TiPt2Al5 [P2/m] / MACE-MPA-0 (machine-learned potential) / volume: 15.1 Å³ per atom
Sc2AgCu2 [I4/mmm] / DFT-HSE06 / volume: 17.3 Å³ per atom
KScTe4 [P4/nbm] / DFT-PBEsol / volume: 31.1 Å³ per atom
YCu2AlGa [I4mm], at 5 gigapascals / DFT-r2SCAN / volume: 16.3 Å³ per atom
Ag7Sn [Fmmm] / DFT (LDA) / volume: 16.7 Å³ per atom
CAl4Cl6O [R3m] / SevenNet-l3i5+D3(BJ) (machine-learned potential) / lowest optical phonon at the zone centre (negative if imaginary): -113.4 cm⁻¹
Sr2LiAgIn4Si2 [Amm2] / r2SCAN+SOC / formation energy: -0.37 eV per atom
TiNbSe2Te2 [P3m1] / DFT (LDA) / density of states within about 0.2 eV of the Fermi level: 0.628 states/eV per atom
Fe6SiC2F6 [P-31m] / DFT-HSE06 / magnetic moment: 1.33 μB per atom
Co2BiAsS2 [P2_1], lattice parameters set to Ir2BiAsS2 values / DFT-HSE06 / calculated smallest direct gap: 1.476 eV / hole mass (harmonic mean over directions): 0.380 m_e
YSeCl [Pmmn] / MS2 (remark: doubtful) / hole mass (harmonic mean over directions): 0.731 m_e
Mg2ZrTiO6 [R3], +1.2% biaxial strain in the (11-20) plane / DFT-r2SCAN / volume: 11.0 Å³ per atom
Bi2WO6 [C2/m] / DFT-r2SCAN / electron effective mass: 2.25 electron masses
Ar (argon) [Fm-3m], at 2 gigapascals / PBEsol+D3 / volume: 27.5 Å³ per atom
HfNb3C2P2 [P3m1] / vdW-DF3-opt1 / volume: 13.8 Å³ per atom
Pt4Te [P-42_1c] / PET-OMat-S (machine-learned potential) / lowest optical phonon at the zone centre (negative if imaginary): -25.80 cm⁻¹
Fe5Al6 [Immm], biaxially strained by -0.5% in the (010) plane / EAM (force field) / volume: 14.7 Å³ per atom
Ag4AlSnSb2 [P-4m2], lattice parameters set to Ag4InSnSb2 values / DFT-r2SCAN / calculated band gap: 0.00 eV
Ca3ZnO [Pm-3m], biaxially strained by -1% in the (110) plane / DFT-HSE06 / density of states within about 0.2 eV of the Fermi level: 0.442 states/eV per atom / energy relative to the unstrained cell: 1.226 meV/atom / mean in-plane stress, positive in tension: -0.964 GPa
K2SeCl4I2 [I4/mmm] / DFT-r2SCAN / density: 3.178 g/cm³ / mean distance to the nearest neighbour: 2.786 Å / lattice constant a: 7.388 Å / lattice constant c: 10.58 Å / mean distance from the Se site to its 4 nearest neighbours: 2.417 Å
In2Al3N5 [C2/m], +1% biaxial strain in the (001) plane / TM / electron effective mass: 0.21 electron masses
HfFePd6 [P4/mmm], -2.4% biaxial strain in the (001) plane, other dimensions held / DFT (LDA) / magnetic moment: 0.54 μB per atom
Cd5CuO6 [P31m] / optB88-vdW+U / magnetic moment: 0.08 μB per atom
Pu2Pt2Pb [P4/mbm] / PET-OMat-S (machine-learned potential) / bulk modulus: 96 GPa
GeSiO3 [Pm-3m], lattice parameters set to GeTiO3 values / rev-vdW-DF2+U / median energy of the optical transitions: 4.995 eV
AgMn2GaSe4 [I-42m], lattice parameters set to AgZn2GaSe4 values / DFT-HSE06 / calculated band gap: 1.67 eV
Hf2FeIn [P4/mmm] / DFT-r2SCAN (remark: doubtful: it relaxed to a cell whose proportions differ from the given one's by over 8%) / formation energy: -0.20 eV per atom
Y5C [R-3m] / TASK / density of states within about 0.2 eV of the Fermi level: 1.019 states/eV per atom
NiAuIn [Imma] / DFT-r2SCAN / density of states within about 0.2 eV of the Fermi level: 0.441 states/eV per atom
Ga6Al2Se5S3 [P3m1], +3% biaxial strain in the (0001) plane / PET-MAD-S 1.6+D3(BJ) (machine-learned potential) / energy relative to the unstrained cell: 16.13 meV/atom / mean in-plane stress, positive in tension: 3.498 GPa
Mg2BeCd2HgTe6 [Pm] / PET-OMat-S (machine-learned potential) / formation energy: -0.50 eV per atom
Gd4Fe3ReSi4 [I-42m] / PBEsol+SOC / magnetic moment: 2.46 μB per atom